DFT results

Compound, System, Theory, Remark, Result
dissociation of adsorbed CH2CCH(CH2)O into adsorbed CH2CH(O)CCH and H on Rh(100), -, RPBE//rev-vdW-DF2, -, "E_TS − E_IS, with the adsorbed reactant as initial state 0.34 eV"
the reaction MoO2Br2* → MoOBr2* + O* on Si-terminated tetragonal MoSi2(112) precovered with 12.1 O per nm², 1.24 nm² cell, RPBE//rev-vdW-DF2, "the surface itself rearranges; the layer rearranges into a higher form than its reference, and a lower one may exist; it may split as it lands; the layer has a lower arrangement that the search missed; may include a further rebuilding of the surface; only an estimate, as no saddle converged", "E_TS − E_IS, with the adsorbed reactant as initial state 1.61 eV"
elementary step SiF(CH3)3* + * → SiF(CH3)2* + CH3* on Pt(111), -, r2SCAN+rVV10//rev-vdW-DF2, the same calculation in rev-vdW-DF2 missed its lab check, "E_TS − E_IS, with the adsorbed reactant as initial state 0.90 eV; transition-state energy referenced to the vapour-phase reactant 0.29 eV"
the reaction H2O* → OH* + H* on Ir(111) precovered with 2.5 Me-amd per nm², "1.61 nm² cell, Me-amd: N,N'-dimethylacetamidinate", r2SCAN+rVV10//rev-vdW-DF2, the same calculation in rev-vdW-DF2 missed its lab check on clean surfaces' barriers, "E_TS − E_IS, with the adsorbed reactant as initial state 0.77 eV; reverse barrier referenced to the products adsorbed separately 0.65 eV; transition-state energy referenced to the vapour-phase reactant 0.15 eV"
the reaction Cu(P(CH3)3)(Cp)* → Cu(Cp)* + P(CH3)3* on Al-terminated θ-CuAl2(001) precovered with 15.9 Al per nm², 1.83 nm² cell, RPBE//rev-vdW-DF2, an adsorbed state may be short-lived, "E_TS − E_IS, with the adsorbed reactant as initial state 0.47 eV"
the reaction CH3CCCCH2* → CH3CC* + CH2C* on Al/Rh-terminated RhAl(110) precovered with 15.8 Al per nm², 1.01 nm² cell, optB88-vdW//rev-vdW-DF2, "the same calculation in rev-vdW-DF2 missed its lab check on clean surfaces' barriers; the surface itself rearranges; only an estimate, as no saddle converged", "E_TS − E_IS, with the adsorbed reactant as initial state 1.32 eV; reverse barrier referenced to the products adsorbed separately 1.40 eV"
reaction Ti(N(CH3)2)Cl* → Ti(N(CH3)2)* + Cl* on Si/Ti-terminated Ti5Si3(0001), -, r2SCAN+rVV10//rev-vdW-DF2, "the same calculation in rev-vdW-DF2 missed its lab check; run without spin, with rev-vdW-DF2's change with spin added; the program warned about an electronic state", "E_TS − E_IS, with the adsorbed reactant as initial state 0.45 eV"
the reaction Ni(iPr-amd)2* → Ni(iPr-amd)* + iPr-amd* on Ni/Si-terminated NiSi(111) precovered with 1.3 N(CH3)2 per nm², "1.54 nm² cell, iPr-amd: N,N'-diisopropylacetamidinate", r2SCAN+rVV10//rev-vdW-DF2, "the same calculation in rev-vdW-DF2 missed its lab check on clean surfaces' barriers; the layer rearranges into a higher form than its reference, and a lower one may exist; the surface itself rearranges; DFT didn't follow the whole path", "E_TS − E_IS, with the adsorbed reactant as initial state 0.66 eV"
the reaction SiH3CH3* → CH3* + SiH3* on Si-terminated CoSi2(111) precovered with 5.4 Co per nm², 1.12 nm² cell, optB88-vdW//rev-vdW-DF2, "the same calculation in rev-vdW-DF2 missed its lab check on clean surfaces' barriers; an adsorbed state may be short-lived; it may split as it lands; only an estimate, as no saddle converged", "E_TS − E_IS, with the adsorbed reactant as initial state 0.81 eV"
RuF5* → RuF4* + F* on Ru(0001) precovered with 11.8 H/nm², slab cell with a surface area of 1.02 nm², r2SCAN+rVV10//rev-vdW-DF2, the same calculation in rev-vdW-DF2 missed its lab check on clean surfaces' barriers, "E_TS − E_IS, with the adsorbed reactant as initial state 0.33 eV; transition-state energy referenced to the vapour-phase reactant -3.09 eV; ΔE_TS relative to the clean surface (gas-phase reference for both) 1.43 eV"
reaction TiCp2* → Ti(Cp)* + (Cp)* on Si-terminated C49-TiSi2(021) (axes a < c < b), -, RPBE//rev-vdW-DF2, the surface itself rearranges, "E_TS − E_IS, with the adsorbed reactant as initial state 0.58 eV"
fragmentation of adsorbed SiH4 into adsorbed SiH3 and one hydrogen adatom on the Si-terminated (112) face of tetragonal WSi2 with silicon predeposited at an areal density of 7.2 atoms/nm², slab cell with a surface area of 1.24 nm², r2SCAN+rVV10//rev-vdW-DF2, the same calculation in rev-vdW-DF2 missed its lab check on clean surfaces' barriers, "E_TS − E_IS, with the adsorbed reactant as initial state 0.67 eV; transition-state energy referenced to the vapour-phase reactant 0.39 eV; ΔE_TS relative to the clean surface (gas-phase reference for both) 0.25 eV"